Calculated properties

[PET-OMat-S (machine-learned potential)] Cs2Cd2SbBi [P4mm]: stiffness matrix element C44 = 5.84 GPa, highest Γ-point phonon frequency of the simulation cell = 121.1 cm^-1, ν_H = 0.258, isotropic aggregate V_P = 2.128 km s⁻¹, transverse elastic wave velocity in the polycrystal = 1.216 km s⁻¹, elastic Debye temperature θ_D = 118.2 K
[PET-OMat-S (machine-learned potential)] HfRh2As2 (hafnium rhodium arsenide) [P-3m1]: stiffness matrix element C44 = 51.19 GPa, highest Γ-point phonon frequency of the simulation cell = 245.1 cm^-1, ν_H = 0.358, isotropic aggregate V_P = 4.482 km s⁻¹, transverse elastic wave velocity in the polycrystal = 2.106 km s⁻¹, elastic Debye temperature θ_D = 271.3 K
[SevenNet-l3i5+D3(BJ) (machine-learned potential)] GaVO4 (gallium vanadium oxide) [I-4]: stiffness matrix element C44 = 7.39 GPa, ν_H = 0.100
[MACE-MPA-0 (machine-learned potential)] Ta4WRu [P4/mmm]: stiffness matrix element C44 = 90.00 GPa, ν_H = 0.354, isotropic aggregate V_P = 4.999 km s⁻¹, transverse elastic wave velocity in the polycrystal = 2.377 km s⁻¹, elastic Debye temperature θ_D = 309.3 K
[PET-OMat-S (machine-learned potential)] tetragonal SiS2 [I-42d]: stiffness matrix element C44 = 27.81 GPa, ν_H = 0.205, isotropic aggregate V_P = 4.631 km s⁻¹, transverse elastic wave velocity in the polycrystal = 2.820 km s⁻¹, elastic Debye temperature θ_D = 324.9 K
[SevenNet-l3i5 (machine-learned potential)] Al2PBi [R-3m]: stiffness matrix element C44 = 24.06 GPa, highest Γ-point phonon frequency of the simulation cell = 276.8 cm^-1, ν_H = 0.336, isotropic aggregate V_P = 4.183 km s⁻¹, transverse elastic wave velocity in the polycrystal = 2.081 km s⁻¹, elastic Debye temperature θ_D = 250.4 K
[PET-OMat-S (machine-learned potential)] Ba-Sr-Ni compound BaSrNi6 [R-3m], 1/1 SL: stiffness matrix element C44 = 11.93 GPa, ν_H = 0.306
[PET-OMAD-S (machine-learned potential)] VZnAl2 [I-4m2]: stiffness matrix element C44 = 91.78 GPa, highest Γ-point phonon frequency of the simulation cell = 360.4 cm^-1, ν_H = 0.229, isotropic aggregate V_P = 6.781 km s⁻¹, transverse elastic wave velocity in the polycrystal = 4.019 km s⁻¹, elastic Debye temperature θ_D = 548.8 K
[PET-OMAD-S (machine-learned potential)] K-Na-Cd-Bi compound KNaCd2Bi2 [P-3m1]: stiffness matrix element C44 = 9.39 GPa, highest Γ-point phonon frequency of the simulation cell = 172.9 cm^-1, ν_H = 0.279, isotropic aggregate V_P = 2.309 km s⁻¹, transverse elastic wave velocity in the polycrystal = 1.278 km s⁻¹, elastic Debye temperature θ_D = 135.4 K
[PET-MAD-S 1.6 (machine-learned potential)] Zr2Si (zirconium silicide) [P4/nmm]: stiffness matrix element C44 = 62.28 GPa, ν_H = 0.309, isotropic aggregate V_P = 5.438 km s⁻¹, transverse elastic wave velocity in the polycrystal = 2.858 km s⁻¹, elastic Debye temperature θ_D = 351.6 K
[SevenNet-0 (machine-learned potential)] Hf2Ti3Rh [R-3m]: stiffness matrix element C44 = 16.59 GPa, ν_H = 0.451, isotropic aggregate V_P = 4.033 km s⁻¹, transverse elastic wave velocity in the polycrystal = 1.211 km s⁻¹, elastic Debye temperature θ_D = 156.4 K
[MACE-MPA-0 (machine-learned potential)] TlRbLi2Se2 [P4mm]: stiffness matrix element C44 = 1.40 GPa, highest Γ-point phonon frequency of the simulation cell = 351.3 cm^-1, ν_H = 0.369